Simulation summary

Task: estimate the rev-vdW-DF2 result for the step in which adsorbed CCHCHCHC and adsorbed O react to give adsorbed CCHCHCC and adsorbed OH on Mo(110) (remark: this method missed its lab check).
Answer: E_act vs. separately adsorbed reactants 1.69 eV

Task: estimate the r2SCAN+rVV10//rev-vdW-DF2 result for the step in which adsorbed CHC(CH)O and adsorbed O react to give adsorbed CHC(C)O and adsorbed OH on Ru(10-15) (remark: the same calculation in rev-vdW-DF2 missed its lab check).
Answer: E_act vs. separately adsorbed reactants 1.66 eV